{"formula": "step c-[CH(SiCl₂)CHCHCHCH](ad) → c-[CH(SiCl)CHCHCHCH](ad) + Cl(ad) on the Si-terminated (011) facet of IrSi (b < a < c)", "xc": "rev-vdW-DF2", "remark": "not checked against measurements", "energy of reaction with all species adsorbed separately [eV]": -0.04}
{"formula": "decomposition AlClF* → AlCl* + F* over Al-terminated γ-TiAl(110)", "xc": "optB88-vdW//rev-vdW-DF2", "remark": "this method puts whole depositions too far uphill", "energy of reaction with all species adsorbed separately [eV]": 0.38}
{"formula": "*CH₄ → *CH₃ + *H on the Ni/Si-terminated NiSi(111) facet", "xc": "optB88-vdW//rev-vdW-DF2", "remark": "not checked against measurements", "energy of reaction with all species adsorbed separately [eV]": -0.90}
{"formula": "noncrystalline SiO₂ with a surface Si-CH₃ concentration of 4.1 per nm²", "case": "reaction MoCl5 → MoCl4(CH3)* + Cl* (in which the surface's Si-C bond parts, with what it took from the surface in brackets), slab cell with a surface area of 1.45 nm²", "xc": "HSE06-D3(BJ)//r2SCAN+rVV10", "remark": "not checked against measurements; may include the release of crowding strain; one patch of a glass that a learned potential made; the slab may have a lower form", "energy of the adsorbed products relative to the separated reactants [eV]": -0.69}
{"formula": "dissociation of adsorbed BHOC(CH₃)(CHC(CH₃)(O)) into acac* and BH* on Ru(0001)", "case": "acac: acetylacetonate", "xc": "rev-vdW-DF2", "remark": "not checked against measurements", "energy of reaction with all species adsorbed separately [eV]": 0.56}
{"formula": "reaction ZrCp2* + H* → Zr(Cp)* + CpH* on Si-terminated ZrSi2(021) (axes c < a < b)", "xc": "optB88-vdW//rev-vdW-DF2", "remark": "this method puts whole depositions too far uphill", "energy of reaction with all species adsorbed separately [eV]": -0.09}
{"formula": "the reaction Al(CH3CH(CH2)CH3)2(N(CH3)2)* → Al(CH3CH(CH2)CH3)(N(CH3)2)* + CH3CH(CH2)CH3* on Al-terminated Al3Ti(110)", "xc": "rev-vdW-DF2", "remark": "this method puts whole depositions too far uphill", "energy of reaction with all species adsorbed separately [eV]": -0.30}
{"formula": "H-covered Si(001)-2×1, with one C atom in the nearest like top site that isn't bonded to the site", "case": "reaction H* + H* → H2(g) (recombinative desorption) at neighbouring atoms of two dimers in one row (Si-H and Si-H), 2.36 nm² cell", "xc": "r2SCAN+rVV10", "remark": "not checked against measurements", "net reaction energy to the desorbed, separated products [eV]": 2.28, "reaction energy to the adsorbed products, before desorption [eV]": 2.23, "desorption energy of the gaseous product [eV]": 0.05}
{"formula": "decomposition of adsorbed Ti(CH₃)(NH)Cl₃ to adsorbed Ti(NH)Cl₃ and adsorbed CH₃ on N/Ti-terminated TiN(100)", "xc": "RPBE//rev-vdW-DF2", "remark": "this method puts whole depositions too far uphill", "energy of reaction with all species adsorbed separately [eV]": -0.46}
{"formula": "clean W(110)", "case": "reaction Ta(NMe2)5 → C10H29N5Ta* + H* (by C-H scission; Ta(NMe2)5 = pentakis(dimethylamido)tantalum), slab cell with a surface area of 1.13 nm²", "xc": "RPBE//r2SCAN+rVV10", "remark": "not checked against measurements", "ΔEr for forming the adsorbed products from the non-interacting reactants, with the surface annealed [eV]": 0.60}
{"formula": "decomposition of adsorbed Al(CH₂CHCH₂)(CH₃) to adsorbed Al(CH₂CHCH₂) and adsorbed CH₃ on Al/Co-terminated CoAl(110)", "xc": "RPBE//rev-vdW-DF2", "remark": "this method puts whole depositions too far uphill", "energy of reaction with all species adsorbed separately [eV]": 0.41}
{"formula": "Si0.5Ge0.5(100)-(2×1), with one Cl on each dimer atom", "case": "etch step (*Ge)(*Si)SiCl2 + HCl(g) → (*Si)SiCl3 + *GeH (HCl breaking the Si-Ge back bond; once the site has reacted with 1 Cl2), 1.22 nm² cell", "xc": "r2SCAN+rVV10", "remark": "not checked against measurements; includes the strain of a crowded layer; one random arrangement of the alloy; other bonds change too", "ΔE_rxn (separated reactants → product) [eV]": 0.36}